Task: estimate the r²SCAN result for the (101) surface of Zr4Cu3 (space group I4/mmm) (12.7 Å film).
Answer: WF 3.24 eV